First-principles data

rev-vdW-DF2 gives PdP6H12O4 (C2/m) a theoretical band gap of 0.00 eV. DFT (r2SCAN) predicts that a two-dimensional (2D) nanosheet of HfZrSe4 (hafnium zirconium selenide) (remark: doubtful) has an average electron effective mass of 0.36 m_e.